First-principles data

- Cd2PbSSe2 (space group I-4m2), at the lattice parameters of Cd2HgSSe2: PBE effective mass of electrons 0.28 m_0